* gas-phase ligand exchange between HfCl4 and In(CH3)3 to form Hf(CH3)Cl3 and In(CH3)2Cl: r2SCAN-D4//ωB97X-D3(BJ) (remark: not checked against measurements) reaction enthalpy at 298 K 19.4 kJ/mol
* gaseous Sc(NMe2)2(OH), name: bis(dimethylamido)(hydroxo)scandium: ωB97M-V//ωB97X-D3(BJ) N 2p share of the orbital emptied by vertical ionization 71 %, H 1s share of the orbital emptied by vertical ionization 18 %, Sc 3d share of the orbital emptied by vertical ionization 6 %, root-mean-square radius of the orbital emptied by vertical ionization 1.6 Å
* threefold-coordinated Si with two C and one N neighbours and an unpaired dangling bond, near the nitrided SiO2/4H-SiC(11-20) interface, 0.6 Å into the 4H-SiC from interface 1, total charge 0, reaction: Si• + H2O → Si-OH + H: r2SCAN+rVV10 + transition-state theory with a kT/h prefactor (remark: one path at one site in one model; the bonds that change differ from those named; the reactants have a lower arrangement; not checked against measurements) log10 of the zero-point-corrected forward rate per second (at 125 °C) 7.0, log10 of the zero-point-corrected forward rate per second (at 400 °C) 9.6
* tetragonal (P42/nmc) Hf0.5Zr0.5O2 with Al on 6.25% of the cation sites and H on 3.12% of the anion sites, stress-free, one quasi-random Hf15Zr15Al2O62H2 cell: HSE06 on r2SCAN+rVV10 geometries (remark: not checked against measurements; the tetragonal cell is distorted, and is tetragonal only on average) highest filled level relative to the polar Pca21 phase's (aligned at the anions) -0.08 eV, lowest empty level relative to the polar Pca21 phase's (aligned at the anions) 0.00 eV
* clean nickel (111) surface, reaction TiCl4 → TiCl3* + Cl* (dissociative adsorption), 0.83 nm² supercell: rev-vdW-DF2//r2SCAN+rVV10 (remark: r2SCAN+rVV10 missed its lab check on barriers) activation barrier (from the adsorbed state) 0.17 eV, transition-state energy (relative to the separated reactants) -1.78 eV, reverse barrier (from an intermediate) 0.29 eV, overall barrier (largest rise from any state to a later one) 0.25 eV
* hydroxylated α-cristobalite SiO2(101) (single silanols, 4.9 OH/nm²), C atom (in CH3Cl3W; bonded to 3 H and W) of the adsorbed product of the step O-WCl4* + AlMe3 → O-WMeCl3* + AlMe2Cl (earlier: WCl5 binds at O-H and loses Cl as HCl), adsorbed at a surface density of 0.61 × 10¹⁴ per cm²: HSE06 ΔSCF on r2SCAN+rVV10 geometries (remark: its lab check passed, but had no case like this; the product may have lower forms) core-level C 1s binding energy (from the vacuum level of the adsorbate-free surface, calibrated to one measured line) 289.62 eV
* clean monoclinic ZrO2(-111), ordered monolayer of the thiol C11H25NS (R-SH → RS* + H*, R = 11-aminoundecyl, H* on a surface anion), packing density 2.25 molecules/nm², 1 per supercell: rev-vdW-DF2 (remark: this kind of calculation missed its lab check) monolayer thickness (from the uncoated surface's top atom to the molecules', not counting H) 7.0 Å
* monoclinic hafnium oxide (P2_1/c, #14), C(O)–V(O) center, first O site 4-coordinate by Hf, mean 2.20 Å, second O site 3-coordinate by Hf, mean 2.08 Å, spin-only moments 0 μB (charge +2) and 1 μB (charge +1), charge +2 in a higher-lying local minimum: r2SCAN (remark: one charge is never the lowest (negative U); a lower electronic state was found; the carrier changes its orbital on the way; from an extrapolated curve; such barriers missed their lab check, and real ones can be far lower) classical capture barrier from the configuration-coordinate curves (electron capture at charge +2) 0.01 eV
* otherwise adsorbate-free AlN(10-10) surface, reaction H* + H* → H2(g) (recombinative desorption) at two top atoms that face each other across a trough (Al-H and N-H), 1.23 nm² supercell: ωB97M-V//r2SCAN+rVV10 (remark: r2SCAN+rVV10 missed its lab check on barriers) activation barrier 1.27 eV, reverse barrier (from the adsorbed products) 0.12 eV, overall barrier (largest rise from any state to a later one, desorption included) 1.41 eV
* indium zinc oxide (amorphous, 2 In per 1 Zn), O atom (bonded to 1 In and 3 Zn; 3.87 Å from the defect) at interstitial H (charge -1; as a hydroxyl; nearest metals Zn at 2.5 Å, In at 2.5 Å, Zn at 2.5 Å, In at 2.9 Å and Zn at 3.1 Å): HSE06 on r2SCAN geometries (remark: such values missed their lab check; a learned potential made the glass; it may ionize in a larger cell; metals trap two of the electrons, and in HSE06 such forms are almost never as stable as charge +1) quadrupole coupling C_Q of ¹⁷O 2.08 MHz
* β-ZrF4(-111) surface, ligand transfer F* + SiCl3(CH3) → Cl* + SiFCl2(CH3), which hands Cl to a top Zr atom (originally bonded to 6 F), 1.80 nm² supercell: RPBE//r2SCAN+rVV10 (remark: not checked against measurements) adsorption energy before reaction (negative if bound) 0.49 eV, reaction energy (from the separated reactants to the separated products) -0.10 eV, reaction energy (from the separated reactants to the adsorbed products, before desorption) 0.26 eV, desorption energy of the gaseous product -0.36 eV
* reaction Ru(Me-amd)2(CO)2* → Ru(Me-amd)(CO)2* + Me-amd* on Ru(10-15) precovered with 1.8 Me-amd per nm², 1.69 nm² cell, Me-amd: N,N'-dimethylacetamidinate: harmonic transition-state theory on r2SCAN+rVV10//rev-vdW-DF2 (remark: the same calculation in rev-vdW-DF2 missed its lab check on clean surfaces' barriers; the barrier may be far too high, as the path may not begin at the reactant's lowest pose; may be too fast, as any rise to the separated fragments isn't counted) log10 of the forward rate constant in s⁻¹ (200 °C) 8.7, log10 of the forward rate constant in s⁻¹ (300 °C) 9.7, log10 of the forward rate constant in s⁻¹ (400 °C) 10.4, log10 of the reaction probability per collision from the gas (300 °C, if the layer doesn't block it) 0.0
* substitutional N on an O site with added H near the amorphous HfO2/amorphous In3GaZn2O8 interface, depth in a-In3GaZn2O8 = 2.6 Å, relative to interface 1: HISS (remark: one site in one model; includes a wider rearrangement of the stack; its depth differs with its charge; the passivant doesn't stay bonded at the defect; not checked against measurements) binding energy (positive if bound) relative to a free H atom (charge +4 before and after) 2.99 eV, binding energy (positive if bound) relative to a free H atom (charge +3 before and after) 3.79 eV
* amorphous mixed oxide of indium, gallium and zinc in the atomic proportions 2:1:3, Zn atom (bonded to 4 O; 3.32 Å from the defect) at interstitial H (charge +1; as a hydroxyl; nearest metals Zn at 2.3 Å, Ga at 2.5 Å, Ga at 2.6 Å, In at 2.6 Å and In at 2.9 Å): r2SCAN (remark: such values missed their lab check; a learned potential made the glass; the sign means little, as η is near 1) quadrupole coupling C_Q of ⁶⁷Zn 19.7 MHz, field-gradient asymmetry η 0.90
* cubic gallium antimonide, Fe(i) defect: r2SCAN+rVV10 with HSE06 band edges (remark: an unsure finite-size correction; a lower state may be missing) zero phonon line (hole capture at charge 0) 0.71 eV
* bare Ge(100) slab with p(2×2) dimer buckling, Si atom (bonded to 3 Cl and Si, and to Ge of the surface) of intact adsorbed Si2Cl6, adsorbed at a surface density of 0.78 × 10¹⁴ per cm²: PBEsol ΔSCF on r2SCAN+rVV10 geometries (remark: its lab check passed, but had no case like this; at best metastable, as a reacted form is lower) core-level Si 2p3/2 binding energy (from the vacuum level of the adsorbate-free surface, calibrated to one measured line) 106.31 eV
* reconstructed OH-terminated amorphous Al2O3 surface with 0.9 HCl/nm² added, recoil ejection of AlCl from the surface, kick along the outward normal to the group fragment of 1 Al and 1 Cl as a whole, which has 4 Al-O bonds to the surface and whose Al lies 2.50 Å below the highest atom, 1.11 nm² cell at 0 K: RPBE on r2SCAN geometries (remark: not checked against measurements; a learned potential made the glass) frozen-atom removal energy (to take neutral fragment of 1 Al and 1 Cl far away with every atom frozen) 10.55 eV
* dissociation of adsorbed CH3OH into adsorbed CH3O and H on CH2CHCH2-precovered Ir(211) (1.8 CH2CHCH2 per nm²), supercell area of 1.09 nm²: optB88-vdW//rev-vdW-DF2 (remark: not checked against measurements) reaction energy (each species adsorbed separately) -0.77 eV
* reaction Si(CH3)(N(C(CH3)(NCH3))(CH3))* → Me-amd* + SiCH3* on Co(0001), Me-amd: N,N'-dimethylacetamidinate: optB88-vdW//rev-vdW-DF2 (remark: the same calculation in rev-vdW-DF2 missed its lab check) activation barrier from the adsorbed reactant 0.20 eV
* the transition state of the gas-phase abstraction Ru(CH2CHCH2)2(cod) + CH3 → Ru(cyclo[CH2CH2CHCHCH2CHCHCH])(CH2CHCH2)2 + CH4, doublet path; cod: 1,5-cyclooctadiene: ωB97X-D3(BJ) magnitude of the imaginary frequency 1575 cm-1, total Hirshfeld charge on the first reactant's atoms 0.03 e, net spin population on the first reactant's atoms 0.45
* bare Al(111) slab, C atom (bonded to O and 2 C) of intact adsorbed hexafluoroacetylacetone (enol), adsorbed at a surface density of 0.91 × 10¹⁴ per cm²: PBEsol ΔSCF on r2SCAN+rVV10 geometries (remark: its lab check passed, but had no case like this) core-level C 1s binding energy (from the Fermi level, calibrated to one measured line) 286.08 eV
* the gas-phase insertion InF3 + SiHCl → In(SiHClF)F2: ωB97X-D3(BJ) In-F distance (reacting bond in the first reactant) 1.92 Å, In-F Mayer bond order (reacting bond in the first reactant) 0.91, Hirshfeld charge on the In in the first reactant 0.99 e
* bixbyite indium oxide (Ia-3, #206), C(O)–Ga(In) center, charge +3, spin 1/2, on the In site with 6 O at a mean 2.19 Å, about C1 symmetry, nucleus: In with 5 O at 2.08 to 2.19 Å, 4.11 Å from the atom with the most spin: r2SCAN on HSE06 geometries (remark: probably depends on the cell's size) quadrupole coupling eQVzz/h of ¹¹⁵In -176 MHz, net spin on the atom (in its Voronoi cell) 0.062 electrons
* niobium disilicide (P6_222, #180), C40 phase, under uniaxial tensile stress along [0001]: r2SCAN (remark: past the first instability in r2SCAN) shortest Si-Si distance (among the unstrained crystal's neighbours, at the highest stress) 2.64 Å, longest Si-Si distance (among the unstrained crystal's neighbours, at the highest stress) 2.94 Å, shortest Nb-Si distance (among the unstrained crystal's neighbours, at the highest stress) 2.68 Å, longest Nb-Si distance (among the unstrained crystal's neighbours, at the highest stress) 2.96 Å
* bare NiO(100), etch step *Ni + *OH + HF(g) → *Ni-F + H2O(g) (HF turning OH into H2O; once the site has reacted with 1 HF), 1.38 nm² cell: RPBE//r2SCAN+rVV10 (remark: not checked against measurements; no Hubbard U; other bonds change too) reaction energy (from the separated reactants to the separated products, at the best site found) -0.06 eV
* clean NiSi(010) (Pnma setting, b the shortest axis), Si atom (in C3H9Si; bonded to 3 C, and to Si of the surface) of reacted SiMe3(NHSiMe3) (split into C3H9Si (on Si) and C3H10NSi (on Si)), adsorbed at a surface density of 0.44 × 10¹⁴ per cm²: RPBE ΔSCF on r2SCAN+rVV10 geometries (remark: not checked against measurements; the thin slab distorts; the surface is metastable, as it has a lower form; other products may be lower) core-level Si 2p3/2 binding-energy shift (relative to Si bonded to N and 3 C in gaseous SiMe3(NHSiMe3), after adding the adsorbate-free surface's work function) -1.64 eV
* wurtzite gallium nitride, Sb(Ga) defect, charge-neutral: r2SCAN + T-matrix (remark: not checked against measurements) lowest resonant phonon-scattering frequency (sharp or broad, from the scattering phase shifts) 2.7 THz
* diffusion of the pair of substitutional Cl and a vacancy on Al sites in bulk CsCl-type NiAl: r2SCAN (remark: not checked against measurements) migration barrier 2.16 eV
* gaseous LuI2, name: lutetium diiodide: G0W0@ωB97X-D3(BJ)//ωB97X-D3(BJ) (remark: not checked against measurements) binding energy of occupied level 7 (counted from the highest, with levels of like energy grouped) 17.5 eV, binding energy of occupied level 8 (counted from the highest, with levels of like energy grouped) 20.4 eV, binding energy of occupied level 9 (counted from the highest, with levels of like energy grouped) 20.6 eV, binding energy of occupied level 10 (counted from the highest, with levels of like energy grouped) 37.1 eV, binding energy of occupied level 11 (counted from the highest, with levels of like energy grouped) 37.5 eV
* zircon-type hafnium silicate, Co(Hf) defect, charge +1, spin 3, about C1 symmetry, nucleus: O with 1 Si at 1.72 Å and 1 Hf at 2.41 Å, 2.34 Å from the atom with the most spin: DD-PBE0 on HSE06 geometries (remark: a lower, rearranged state exists; the ground state is unsure) isotropic ¹⁷O hyperfine coupling a -14.2 MHz, axial ¹⁷O hyperfine coupling b (A∥ = a + 2b) -20.9 MHz, quadrupole coupling eQVzz/h of ¹⁷O -13.8 MHz, net spin on the atom (in its Voronoi cell) 0.885 electrons
* layered hexagonal (held flat) ZnO with Se on 4.17% of the anion sites, fully relaxed Zn48O46Se2 supercell: r2SCAN+rVV10 volume per cation site 23.23 Å³, c/a ratio 1.330
* interstitial H near the interface of Al2SiO5 on GaN(0001), 1.8 Å into the amorphous Al2SiO5 from interface 1, the Ga face, (0001), of GaN against Al2SiO5, bonded to 1 O at charge +1, bonded to 1 Si at charge -1: HSE06 (remark: one site in one model; includes a wider rearrangement of the stack; not converged with the cell's size; its depth differs with its charge; this method missed its lab check; includes rebonding) mass-weighted displacement ΔQ between the charge states (+1/-1) 15.3 amu^½ Å